Computed values

When trigonal MoSTe [P-3m1, No. 164] ((0001) plane strained biaxially by -3%) is calculated with PBE+D3(BJ), the cell parameter a is 3.219 Å, the unit-cell parameter c is 13.10 Å, the D_calc is 7.222 g/cm^3, the mean nearest-neighbour distance is 2.497 Å, the smallest first-neighbour distance of sulfur is 2.396 Å and the maximum distance from S to its first-shell neighbors is 2.396 Å.
When rhombohedral MgZnO2 [R3m, No. 160] is calculated with PBE+D3(BJ), the average volume per atom is 12.2 Å3/atom.